Relaxed structures from a DFT study of these cases:
- an O vacancy with added 2 H near the interface of amorphous ZrO2 on amorphous Al2O3
- an O vacancy near the interface of amorphous ZrO2 on amorphous Al2O3

They can include metastable forms and reference structures, such as a clean host or a free molecule. Learned potentials proposed many of the starting structures, and made any amorphous part.

A periodic cell (Al52H2O157Zr40, charge +3, net moment 1 μB), relaxed in r2SCAN:
251
Lattice="11 0 0 0 11 0 0 0 23.5601" pbc="T T T"
O 0.703 4.513 0.11
Zr 0.008 6.54 0.186
Zr 1.113 9.468 0.284
Zr 4.603 2.237 0.422
O 2.315 0.135 0.517
O 9.594 3.088 0.516
O 3.837 5.369 0.499
O 6.929 7.173 0.542
Zr 8.094 1.788 0.794
O 9.854 8.165 0.991
Zr 7.898 8.868 1
Zr 4.398 10.002 1.054
O 1.358 7.649 1.444
O 8.5 10.909 1.393
O 4.282 7.746 1.455
O 0.832 1.918 1.619
O 7.435 4.934 1.567
O 6.21 9.783 1.777
Zr 5.391 5.745 1.896
O 4.288 1.025 1.992
O 4.983 3.63 2.042
Zr 10.978 3.765 2.134
O 10.172 5.745 2.08
O 0.574 9.964 2.246
O 6.929 1.6 2.581
Zr 2.008 0.589 2.737
O 3.194 9.81 2.742
Zr 10.614 8.21 2.902
O 1.663 4.3 2.951
O 8.442 8.954 3.081
Zr 8.35 5.343 3.328
Zr 2.953 7.865 3.275
O 3.936 6.098 3.389
O 6.668 6.67 3.371
Zr 7.412 10.758 3.384
Zr 5.172 2.309 3.583
O 9.526 3.589 3.614
O 1.16 7.109 3.923
O 3.263 1.579 4.103
O 9.013 0.731 4.239
O 6.988 3.944 4.213
O 9.4 6.987 4.319
O 0.952 0.753 4.466
Zr 2.712 4.819 4.513
O 6.026 9.589 4.453
O 4.442 3.815 4.74
O 10.912 9.068 4.825
Zr 7.453 7.936 4.858
Zr 8.345 2.527 5.043
O 6.456 1.509 5.212
O 3.405 8.241 5.289
Zr 10.38 10.853 5.504
O 1.685 3.339 5.569
Zr 0.06 7.152 5.734
O 8.485 9.601 5.696
O 7.513 6.025 5.759
Zr 2.352 1.416 5.956
Zr 5.895 4.692 5.973
O 1.654 5.833 6.005
Zr 4.793 9.467 6.127
O 4.188 0.434 6.301
O 10.058 2.032 6.299
O 10.175 5.396 6.415
O 4.222 5.831 6.429
O 6.441 8.312 6.639
O 7.699 3.525 6.735
O 1.372 10.852 6.768
Zr 0.664 4.125 7.129
O 4.867 3.235 7.219
O 1.022 8.073 7.292
Zr 5.807 1.405 7.41
Zr 2.924 6.951 7.375
O 7.817 0.779 7.645
Zr 8.435 5.36 7.591
Zr 7.869 9.546 7.627
O 9.979 10.458 7.564
O 1.605 2.389 7.909
O 8.953 7.557 7.871
O 6.377 5.33 8.044
O 3.688 8.762 7.972
O 5.838 10.337 7.959
Zr 9.56 1.6 8.25
O 9.991 3.76 8.421
O 1.485 5.583 8.429
Zr 0.78 9.851 8.367
O 3.995 1.003 8.928
Zr 5.041 4.216 9.01
O 6.17 2.458 9.263
O 3.907 6.196 9.423
O 0.064 0.756 9.521
Zr 4.34 10.049 9.495
O 8.604 5.629 9.625
O 8.562 9.52 9.634
Zr 2.228 1.776 9.771
O 3.161 3.708 9.769
Zr 9.458 7.517 9.906
O 2.201 10.412 9.853
O 0.265 8.56 9.984
O 8.969 2.165 10.137
O 5.932 8.477 10.103
Zr 1.977 5.354 10.29
O 0.813 3.701 10.613
Zr 9.607 4.067 10.583
O 5.749 10.907 10.829
O 10.721 6.051 11.028
Zr 4.75 7.21 10.983
Zr 5.602 1.89 11.116
O 5.494 4.137 11.117
Zr 7.364 9.71 11.237
O 3.621 8.834 11.259
Zr 10.19 0.926 11.462
O 3.679 1.68 11.46
Zr 1.528 9.104 11.518
O 8.482 7.87 11.615
O 1.282 1.468 11.803
O 8.207 0.433 11.971
O 8.289 4.446 12.134
O 10.205 2.8 12.296
Al 6.585 4.762 12.297
O 3.202 5.921 12.296
O 6.23 6.517 12.256
O 10.924 10.136 12.272
Al 0.908 3.242 12.364
H 3.665 5.128 12.616
Al 10.705 6.299 12.794
Al 2.735 1.271 12.932
O 6.457 2.167 12.951
O 0.965 7.574 13.013
Al 7.597 7.356 13.135
O 0.738 4.895 13.218
O 7.013 9.098 13.176
O 2.143 10.439 13.374
Al 8.124 1.379 13.55
O 2.28 3.006 13.513
O 9.111 6.312 13.673
Al 2.382 6.823 13.723
O 4.235 0.668 13.822
O 9.838 0.766 13.859
Al 0.324 10.685 14.049
O 6.7 4.593 14.059
O 3.52 8.123 14.133
Al 8.48 4.559 14.16
Al 5.63 1.523 14.4
Al 3.606 10.018 14.439
O 8.672 2.831 14.493
O 7.033 0.472 14.715
O 4.553 5.674 14.742
Al 1.552 4.096 14.845
Al 6.88 9.704 14.832
O 6.785 7.289 14.897
O 0.928 1.226 15.001
Al 10.261 2.132 15.085
H 3.657 5.58 15.141
O 2.131 5.85 15.236
Al 4.945 7.547 15.151
O 5.189 9.447 15.329
Al 5.65 4.471 15.424
O 10.847 9.658 15.398
O 10.856 3.869 15.459
O 5.305 2.724 15.662
O 8.236 9.178 15.829
O 8.445 5.209 15.973
O 3.114 10.811 15.967
Al 8.214 7.311 16.086
Al 2.202 1.347 16.22
O 2.413 3.202 16.157
O 9.999 7.09 16.355
O 9.724 1.234 16.514
Al 10.258 5.213 16.611
Al 9.324 10.435 16.555
Al 0.057 8.473 16.699
O 4.289 7.271 16.783
O 5.913 4.878 17.126
Al 2.319 6.302 17.057
Al 4.275 10.329 17.276
Al 5.57 2.333 17.449
O 1.637 7.951 17.353
O 0.748 5.537 17.51
O 7.297 2.856 17.591
Al 7.699 4.693 17.57
O 7.356 7.116 17.649
O 5.379 0.646 17.66
O 8.03 0.027 17.772
Al 8.594 1.688 17.765
O 10.338 9.693 17.822
O 2.491 1.539 17.924
Al 2.542 3.379 17.967
Al 5.597 7.562 17.954
O 9.587 4.408 18.111
O 3.206 5.157 18.084
O 5.479 9.277 18.111
O 2.914 10.094 18.43
O 4.406 3.128 18.584
Al 4.907 4.935 18.664
Al 6.769 10.33 18.775
Al 2.087 8.676 18.918
O 1.137 3.559 19.091
Al 0.148 5.071 19.209
O 7.628 5.139 19.308
O 5.295 6.564 19.334
O 9.184 2.064 19.352
Al 8.006 7.011 19.438
Al 10.645 10.386 19.431
Al 2.612 0.536 19.479
O 9.736 6.896 19.635
O 7.587 8.904 19.583
O 0.792 0.663 19.717
Al 8.807 3.842 19.811
O 0.65 9.011 19.878
O 1.103 6.253 20.201
O 3.028 7.925 20.173
O 6.654 0.442 20.252
Al 0.895 2.345 20.367
O 5.294 4.42 20.444
O 2.664 2.037 20.475
Al 3.909 3.222 20.622
Al 10.98 7.568 20.627
O 9.395 10.764 20.581
Al 8.232 1.262 20.7
O 10.267 4.239 20.734
O 3.687 10.671 20.771
O 7.796 3.017 21.033
Al 2.672 6.323 21.029
Al 5.755 6.081 21.122
O 7.256 7.033 21.137
Al 7.203 8.777 21.294
Al 5.239 0.303 21.443
O 2.931 4.55 21.365
Al 3.936 8.921 21.355
O 5.008 2.224 21.613
O 5.619 9.402 21.655
Al 6.344 3.45 21.828
O 4.362 6.95 21.894
O 0.388 2.402 22.09
O 0.076 8.082 22.332
Al 9.46 10.616 22.335
O 8.408 1.011 22.485
Al 10.317 3.854 22.549
O 6.414 5.07 22.515
O 8.308 9.294 22.571
O 2.001 6.406 22.75
O 9.381 5.503 22.924
O 3.127 8.895 23.042
O 0.018 10.949 23.041
Al 2.478 4.552 23.138
O 5.081 0.343 23.236
Al 1.243 1.525 23.447
O 2.731 2.775 23.433
O 6.538 2.72 23.504
Al 7.717 5.695 23.503
Al 3.506 7.093 23.519

A periodic cell (Al52H2O157Zr40, charge +3, net moment 1 μB), relaxed in r2SCAN:
251
Lattice="11 0 0 0 11 0 0 0 23.5601" pbc="T T T"
O 0.682 4.535 0.107
Zr 10.992 6.573 0.156
Zr 1.088 9.489 0.315
Zr 4.581 2.263 0.442
O 2.293 0.158 0.526
O 9.575 3.112 0.508
O 3.799 5.383 0.498
O 6.957 7.2 0.545
Zr 8.091 1.797 0.793
O 9.906 8.236 0.962
Zr 7.925 8.895 0.989
Zr 4.395 10.008 1.058
O 1.372 7.635 1.434
O 4.289 7.753 1.446
O 8.499 10.925 1.393
O 0.802 1.934 1.618
O 7.42 4.942 1.577
O 6.218 9.791 1.758
Zr 5.372 5.76 1.899
O 4.286 1.042 2.002
O 4.972 3.647 2.039
Zr 10.966 3.792 2.126
O 10.161 5.8 2.075
O 0.578 9.954 2.264
O 6.929 1.613 2.579
Zr 2 0.604 2.737
O 3.187 9.824 2.716
Zr 10.605 8.156 2.909
O 1.644 4.289 2.966
O 8.449 8.936 3.066
Zr 2.942 7.871 3.258
Zr 8.323 5.339 3.351
O 3.921 6.099 3.376
O 6.646 6.662 3.381
Zr 7.395 10.758 3.37
Zr 5.168 2.33 3.594
O 9.512 3.593 3.599
O 1.171 7.045 3.931
O 3.256 1.598 4.104
O 9.007 0.698 4.22
O 6.968 3.927 4.213
O 9.409 6.971 4.33
O 0.945 0.759 4.46
Zr 2.689 4.842 4.523
O 6.045 9.581 4.451
O 4.43 3.846 4.736
O 10.941 9.038 4.809
Zr 7.461 7.929 4.857
Zr 8.342 2.501 5.023
O 6.452 1.487 5.191
O 3.409 8.283 5.207
Zr 10.379 10.828 5.49
O 1.698 3.358 5.601
O 7.543 5.994 5.74
Zr 0.091 7.141 5.748
O 8.509 9.557 5.698
Zr 2.342 1.414 5.95
Zr 5.89 4.702 5.979
O 1.688 5.839 6.068
Zr 4.784 9.431 6.115
O 4.18 0.402 6.284
O 10.036 1.964 6.268
O 10.219 5.393 6.447
O 4.245 5.858 6.471
O 6.449 8.28 6.626
O 7.739 3.501 6.722
O 1.364 10.836 6.746
O 4.889 3.216 7.197
Zr 0.729 4.151 7.21
O 1.032 8.049 7.322
Zr 5.795 1.362 7.388
Zr 2.916 6.884 7.501
O 9.975 10.43 7.549
O 7.804 0.741 7.62
Zr 8.463 5.322 7.585
Zr 7.876 9.511 7.626
O 1.624 2.358 7.901
O 8.946 7.525 7.893
O 6.406 5.301 8.037
O 3.697 8.73 7.96
O 5.845 10.296 7.955
Zr 9.537 1.581 8.212
O 10.022 3.722 8.415
Zr 0.785 9.84 8.351
O 1.539 5.547 8.525
O 3.999 0.959 8.902
Zr 5.066 4.184 9
O 6.177 2.404 9.224
O 3.95 6.167 9.443
O 0.052 0.733 9.476
Zr 4.356 9.998 9.484
O 8.647 5.573 9.631
O 8.583 9.504 9.636
Zr 2.276 1.767 9.746
O 3.183 3.689 9.753
O 2.205 10.379 9.836
Zr 9.479 7.48 9.911
O 0.244 8.577 9.988
O 8.953 2.148 10.115
O 5.942 8.442 10.142
Zr 2.05 5.33 10.471
O 0.814 3.677 10.634
Zr 9.646 4.021 10.58
O 5.771 10.885 10.809
Zr 4.728 7.147 11.032
Zr 5.672 1.86 11.093
O 5.608 4.092 11.058
O 10.75 6.051 11.058
O 3.632 8.823 11.22
Zr 7.359 9.663 11.211
Zr 10.215 0.84 11.379
O 3.742 1.708 11.434
Zr 1.56 9.061 11.48
O 8.461 7.817 11.601
O 1.326 1.416 11.735
O 8.255 0.381 11.977
O 3.159 6.113 12.146
O 8.36 4.428 12.189
O 10.204 2.654 12.292
Al 6.646 4.676 12.291
O 6.222 6.438 12.333
O 10.966 10.115 12.29
Al 0.897 3.142 12.367
Al 10.742 6.247 12.824
Al 2.805 1.248 12.871
O 6.529 2.169 12.934
Al 7.616 7.33 13.136
O 0.98 7.536 13.122
O 0.736 4.799 13.188
O 7.027 9.076 13.165
O 2.194 10.509 13.361
Al 8.187 1.344 13.538
O 2.211 2.863 13.569
H 5.035 5.85 13.686
O 9.134 6.309 13.705
Al 2.53 6.757 13.71
O 4.32 0.66 13.771
O 9.828 0.644 14
Al 0.406 10.72 14.01
O 6.683 4.546 14.082
O 3.545 8.193 14.128
Al 8.483 4.535 14.179
Al 5.681 1.548 14.381
H 0.471 8.489 14.36
Al 3.645 10.056 14.421
O 8.703 2.804 14.489
O 4.585 5.823 14.554
O 7.062 0.473 14.73
Al 1.563 4.102 14.831
Al 6.903 9.699 14.802
O 6.811 7.34 14.915
O 0.311 9.204 15.047
Al 10.249 2.091 15.149
O 0.856 1.11 15.171
O 2.094 5.84 15.208
Al 4.938 7.622 15.169
Al 5.542 4.512 15.402
O 5.226 9.48 15.359
O 10.859 3.839 15.476
O 5.273 2.736 15.653
O 8.297 9.228 15.816
O 3.168 10.867 15.947
O 8.438 5.215 15.979
Al 8.218 7.303 16.092
Al 2.224 1.366 16.237
O 2.41 3.204 16.164
O 9.986 7.097 16.376
O 9.6 1.272 16.578
Al 10.254 5.187 16.614
Al 0.088 8.434 16.682
Al 9.067 10.547 16.697
O 4.296 7.256 16.765
Al 2.325 6.269 16.981
O 5.861 4.928 17.091
O 1.652 7.921 17.345
Al 4.262 10.353 17.279
Al 5.518 2.349 17.45
O 0.738 5.525 17.503
O 7.227 2.906 17.618
Al 7.653 4.729 17.561
O 7.338 7.15 17.644
O 10.406 9.825 17.597
O 5.36 0.662 17.728
Al 8.536 1.788 17.842
O 7.947 0.108 17.919
O 2.52 1.554 17.937
Al 2.53 3.398 17.97
Al 5.575 7.575 17.952
O 9.556 4.412 18.117
O 3.184 5.171 18.086
O 5.433 9.287 18.126
O 2.883 10.102 18.408
O 4.391 3.158 18.593
Al 4.881 4.961 18.669
Al 2.084 8.665 18.894
Al 6.656 10.371 18.855
O 1.121 3.553 19.094
Al 0.148 5.067 19.202
O 7.587 5.171 19.296
O 5.27 6.589 19.337
Al 10.638 10.425 19.341
O 9.174 2.121 19.4
Al 7.956 7.04 19.444
Al 2.613 0.543 19.477
O 9.681 6.946 19.616
O 7.52 8.934 19.596
O 0.789 0.674 19.691
O 0.578 9.006 19.743
Al 8.778 3.904 19.839
O 1.073 6.279 20.175
O 2.983 7.959 20.197
O 6.621 0.482 20.312
Al 0.891 2.343 20.371
O 2.654 2.04 20.485
O 5.267 4.447 20.456
O 9.391 10.778 20.515
Al 3.883 3.245 20.635
Al 10.944 7.594 20.589
Al 8.214 1.297 20.722
O 10.248 4.296 20.738
O 3.68 10.679 20.76
Al 2.633 6.344 21.028
O 7.772 3.059 21.054
Al 5.721 6.1 21.143
O 7.222 7.046 21.143
Al 7.173 8.788 21.317
O 2.893 4.569 21.357
Al 3.912 8.933 21.378
Al 5.203 0.334 21.476
O 4.976 2.256 21.633
O 5.594 9.419 21.686
Al 6.316 3.473 21.852
O 4.328 6.971 21.9
O 0.367 2.424 22.081
O 0.063 8.11 22.284
Al 9.482 10.616 22.274
O 8.444 1.02 22.475
Al 10.299 3.878 22.548
O 6.381 5.093 22.542
O 8.316 9.314 22.547
O 1.968 6.423 22.736
O 9.361 5.525 22.923
O 0.024 10.963 23.008
Al 2.452 4.566 23.137
O 3.102 8.913 23.055
O 5.052 0.369 23.249
Al 1.221 1.54 23.447
O 2.706 2.791 23.433
O 6.527 2.718 23.508
Al 7.705 5.704 23.521
Al 3.464 7.108 23.533

A periodic cell (Al52H2O157Zr40, charge +3, net moment 1 μB), relaxed in r2SCAN:
251
Lattice="11 0 0 0 11 0 0 0 23.5601" pbc="T T T"
O 0.681 4.508 0.118
Zr 10.993 6.556 0.131
Al 3.278 7.125 0.086
Zr 1.107 9.465 0.319
Zr 4.602 2.223 0.422
O 9.589 3.097 0.514
O 7.018 7.248 0.491
O 2.311 0.14 0.566
O 3.711 5.402 0.56
Zr 8.125 1.765 0.804
O 10.028 8.289 0.968
Zr 7.977 8.92 1.025
Zr 4.441 9.974 1.082
O 1.595 7.568 1.313
O 8.569 10.918 1.438
O 7.426 4.98 1.547
O 4.329 7.76 1.454
O 0.821 1.923 1.64
O 6.276 9.807 1.776
Zr 5.355 5.76 1.85
O 4.32 1.027 2
O 4.987 3.636 2.011
Zr 10.992 3.789 2.116
O 10.184 5.847 2.067
O 0.686 9.87 2.313
O 6.959 1.588 2.592
Zr 2.048 0.586 2.745
O 3.278 9.825 2.784
Zr 10.59 8.155 2.94
O 1.653 4.303 2.975
O 8.484 8.922 3.083
Zr 8.322 5.35 3.314
Zr 2.966 7.878 3.271
O 3.942 6.104 3.381
O 6.652 6.679 3.358
Zr 7.436 10.76 3.448
Zr 5.2 2.317 3.565
O 9.527 3.622 3.583
O 1.163 7.119 3.905
O 3.286 1.587 4.103
O 9.074 0.758 4.181
O 6.982 3.93 4.19
O 9.397 6.966 4.343
O 6.01 9.547 4.43
O 0.977 0.752 4.464
Zr 2.729 4.825 4.519
O 4.458 3.817 4.721
Zr 7.445 7.92 4.848
O 10.875 9.046 4.851
Zr 8.366 2.528 5.007
O 6.503 1.456 5.173
O 3.401 8.225 5.297
Zr 10.391 10.865 5.485
O 1.729 3.348 5.598
O 8.419 9.687 5.627
O 7.521 6.006 5.732
Zr 0.067 7.146 5.757
Zr 2.367 1.412 5.953
Zr 5.901 4.683 5.964
O 1.667 5.846 5.998
Zr 4.796 9.448 6.118
O 4.201 0.417 6.286
O 10.049 2.007 6.276
O 10.201 5.38 6.414
O 4.226 5.811 6.437
O 6.459 8.296 6.63
O 7.729 3.516 6.709
O 1.37 10.852 6.757
O 4.898 3.218 7.199
Zr 0.705 4.146 7.16
O 1.036 8.069 7.3
Zr 5.808 1.383 7.414
Zr 2.929 6.941 7.386
O 9.963 10.444 7.533
Zr 8.453 5.349 7.569
Zr 7.874 9.559 7.594
O 7.811 0.777 7.657
O 8.985 7.562 7.826
O 1.581 2.363 7.909
O 6.401 5.319 8.015
O 3.711 8.744 7.965
O 5.848 10.312 7.955
Zr 9.553 1.614 8.23
O 10.006 3.764 8.416
O 1.531 5.581 8.434
Zr 0.764 9.85 8.352
O 3.987 0.975 8.899
Zr 5.075 4.213 9.003
O 6.167 2.431 9.249
O 0.023 0.734 9.5
O 3.953 6.182 9.457
Zr 4.344 10.015 9.493
O 8.61 5.633 9.607
O 8.52 9.499 9.62
Zr 2.261 1.763 9.738
O 3.179 3.69 9.7
O 2.191 10.405 9.827
Zr 9.446 7.532 9.888
O 0.228 8.588 9.969
O 8.949 2.188 10.116
O 5.892 8.457 10.163
Zr 2.066 5.345 10.327
O 0.822 3.735 10.63
Zr 9.602 4.074 10.577
O 5.742 10.917 10.812
O 10.705 6.101 11.026
Zr 5.643 1.901 11.129
O 5.558 4.131 11.073
Zr 4.686 7.186 11.068
O 3.604 8.861 11.239
Zr 7.326 9.693 11.228
Zr 10.171 0.889 11.422
O 3.709 1.729 11.461
Zr 1.54 9.101 11.489
O 1.301 1.454 11.746
O 8.516 7.882 11.655
O 8.198 0.428 11.96
O 8.292 4.464 12.146
O 2.974 6.016 12.211
O 10.937 10.159 12.246
O 10.182 2.754 12.283
Al 0.876 3.142 12.325
Al 6.577 4.784 12.299
O 6.235 6.54 12.261
H 1.499 5.317 12.817
Al 10.563 6.406 12.759
Al 2.766 1.27 12.903
O 6.467 2.176 12.966
O 0.65 4.912 13.127
O 0.792 7.655 13.122
Al 7.573 7.384 13.161
O 6.98 9.128 13.183
O 2.171 10.504 13.315
Al 8.121 1.376 13.543
O 2.157 2.966 13.556
O 9.058 6.319 13.711
O 4.235 0.708 13.864
O 9.822 0.715 13.904
Al 3.015 6.541 13.924
H 0.542 8.251 13.936
Al 0.364 10.687 14.025
O 6.657 4.639 14.062
O 3.59 8.21 14.129
Al 8.421 4.559 14.182
Al 5.626 1.582 14.448
Al 3.586 10.044 14.431
O 8.668 2.833 14.478
O 7.037 0.509 14.738
O 4.52 5.931 14.655
Al 6.886 9.743 14.839
O 6.832 7.38 14.94
Al 1.576 4.005 14.966
O 0.239 9.251 15.027
O 0.847 1.14 15.138
Al 10.22 2.096 15.117
O 2.043 5.758 15.224
Al 4.994 7.634 15.228
O 10.846 3.839 15.437
Al 5.483 4.655 15.353
O 5.215 9.523 15.419
O 5.227 2.888 15.577
O 8.291 9.244 15.822
O 8.43 5.217 15.981
O 3.027 10.716 15.965
Al 8.23 7.335 16.128
O 2.418 3.106 16.218
Al 2.186 1.251 16.288
O 9.995 7.094 16.383
O 9.559 1.253 16.537
Al 10.223 5.188 16.611
Al 0.119 8.465 16.579
Al 9.11 10.517 16.708
O 4.36 7.407 16.855
Al 2.245 6.217 17.011
O 5.864 4.95 17.091
Al 4.333 10.29 17.192
O 5.25 0.753 17.317
Al 5.47 2.419 17.337
O 1.644 7.884 17.32
Al 7.642 4.679 17.537
O 0.709 5.458 17.509
O 7.2 2.882 17.568
O 10.431 9.807 17.622
O 7.372 7.186 17.695
Al 8.483 1.747 17.815
O 7.96 0.05 17.936
O 2.475 1.494 17.981
Al 2.543 3.336 18.012
Al 5.625 7.643 18.037
O 9.546 4.354 18.096
O 3.19 5.159 18.067
O 5.554 9.377 18.216
O 2.982 10.049 18.416
O 4.388 3.152 18.598
Al 4.893 4.981 18.66
Al 2.13 8.628 18.86
Al 6.869 10.219 19.009
O 1.136 3.523 19.13
Al 0.133 5.032 19.219
O 7.591 5.12 19.275
O 9.125 2.09 19.373
O 5.298 6.595 19.385
Al 10.681 10.384 19.351
Al 2.66 0.473 19.492
Al 7.997 6.936 19.487
O 9.726 6.817 19.639
O 7.648 8.809 19.734
O 0.617 8.957 19.727
O 0.832 0.613 19.756
Al 8.784 3.862 19.821
O 1.119 6.23 20.143
O 3.009 7.921 20.186
O 6.658 0.441 20.32
Al 0.956 2.293 20.393
O 2.712 1.993 20.489
O 5.309 4.424 20.456
O 9.416 10.764 20.507
Al 3.935 3.209 20.616
Al 10.994 7.543 20.565
Al 8.237 1.287 20.739
O 10.242 4.256 20.738
O 3.71 10.624 20.793
Al 2.662 6.309 21.019
O 7.811 3.053 21.097
Al 5.674 6.067 21.198
O 7.253 6.911 21.22
O 2.945 4.528 21.358
Al 7.21 8.649 21.44
Al 3.934 8.865 21.399
Al 5.234 0.274 21.478
O 5.018 2.217 21.633
O 5.636 9.348 21.689
Al 6.337 3.449 21.874
O 4.291 6.951 21.954
O 0.398 2.406 22.091
O 0.062 8.084 22.259
Al 9.525 10.59 22.261
O 8.475 0.983 22.486
Al 10.303 3.848 22.541
O 6.295 5.052 22.627
O 8.374 9.288 22.581
O 1.92 6.36 22.675
O 9.369 5.507 22.916
O 0.054 10.952 23.017
Al 2.452 4.539 23.125
O 3.09 8.913 23.061
O 5.077 0.32 23.25
O 2.724 2.766 23.44
Al 1.24 1.521 23.467
O 6.555 2.67 23.52
Al 7.696 5.725 23.469
